Relaxed structures from a DFT study of the reaction SiH2I2* → SiHI2* + H* on Si-terminated Mo3Si(110) precovered with 3.7 N(CH3)2 per nm²

They can include metastable forms and reference structures, such as a clean host or a free molecule. Learned potentials proposed many of the starting structures, and made any amorphous part.

A slab (C10H30Mo48N5Si24), relaxed in rev-vdW-DF2 with the first 32 atoms held:
117
Lattice="11.9807 0 0 -3.9936 11.2955 0 0 0 22.5" pbc="T T F"
Si 5.99 0 6
Si 9.984 1.412 6
Si 1.997 2.824 6
Si 5.99 4.236 6
Si -1.997 5.648 6
Si 1.997 7.06 6
Si 5.99 8.472 6
Si -1.997 9.884 6
Mo 0.499 0.706 6.865
Mo 3.494 0.706 6.865
Mo -0.499 3.53 6.865
Mo 8.486 3.53 6.865
Mo 4.493 6.354 6.865
Mo 7.488 6.354 6.865
Mo 0.499 9.178 6.865
Mo 3.494 9.178 6.865
Mo 7.987 0.706 7.729
Mo 5.99 2.118 7.729
Mo 3.994 3.53 7.729
Mo 1.997 4.942 7.729
Mo 0 6.354 7.729
Mo -1.997 7.766 7.729
Mo 7.987 9.178 7.729
Mo 5.99 10.589 7.729
Mo 1.498 2.118 8.594
Mo 10.483 2.118 8.594
Mo 6.489 4.942 8.594
Mo 9.485 4.942 8.594
Mo 2.496 7.766 8.594
Mo 5.491 7.766 8.594
Mo -1.498 10.589 8.594
Mo 1.498 10.589 8.594
Si 0.003 0.009 9.443
Si 3.987 1.39 9.443
Si 7.995 2.825 9.43
Si -0.005 4.229 9.429
Si 4.005 5.668 9.425
Si 7.978 7.069 9.441
Si -0.001 8.474 9.441
Si 3.989 9.886 9.454
Mo 9.45 0.626 10.35
Mo 6.548 0.778 10.341
Mo 5.43 3.45 10.303
Mo 2.571 3.602 10.282
Mo 1.454 6.276 10.33
Mo -1.46 6.42 10.322
Mo -2.554 9.138 10.336
Mo 6.52 9.274 10.313
Mo 0.007 2.125 11.122
Mo 7.997 4.949 11.134
Mo 5.985 6.361 11.144
Mo 1.975 9.156 11.148
Mo 2.002 0.699 11.173
Mo 9.983 3.537 11.154
Mo 3.964 7.76 11.166
Mo -0.014 10.578 11.163
Mo 7.593 2.248 12.017
Mo 0.408 4.856 12.012
Mo 3.556 4.992 12.04
Mo 8.445 7.726 12.034
Mo -0.466 7.806 12.042
Mo 4.468 2.06 12.098
Mo 4.387 10.495 12.094
Mo 7.593 10.709 12.122
Si 2.062 2.926 12.648
Si 5.975 0.025 12.728
Si 5.958 4.173 12.668
Si 6.042 8.553 12.668
Si 9.968 1.358 12.777
Si 1.939 7.005 12.81
Si -1.982 5.732 12.86
Si -2.02 9.848 12.868
N 10.946 0.485 14.132
H 0.493 1.953 14.222
N 2.951 11.03 14.244
H 4.32 6.65 14.406
H 3.821 0.072 14.51
H 7.5 1.777 14.54
N 2.221 6.783 14.54
H 2.406 9.006 14.477
N 9.683 5.331 14.558
H 7.846 6.359 14.648
N -1.612 9.84 14.595
H 5.379 10.469 14.678
H -0.54 4.198 14.767
C 0.024 1.199 14.864
H 9.937 3.275 15.039
H 7.723 4.625 15.019
H 0.165 6.874 14.997
H 8.984 8.31 14.991
C 7.154 0.902 15.115
C 8.372 5.524 15.139
C 3.514 6.524 15.146
C 2.736 9.853 15.085
C 6.264 10.937 15.123
H 0.793 0.483 15.185
C 10.424 4.266 15.191
C -0.731 10.779 15.253
C 1.135 6.737 15.499
C -2.293 8.962 15.528
H 6.942 10.136 15.464
H 6.213 1.183 15.625
H 3.567 5.494 15.553
H 3.676 9.577 15.595
H -0.394 1.7 15.756
H 2.706 0.193 15.9
H 7.911 0.674 15.88
H 1.983 10.055 15.867
H -0.014 10.247 15.904
H 9.963 0.245 16.001
H 1.113 5.766 16.032
H 3.705 7.221 15.987
H -1.575 8.317 16.071
H 8.455 5.743 16.221
H -1.471 4.44 16.281
H 1.251 7.532 16.265
H -2.861 9.542 16.285
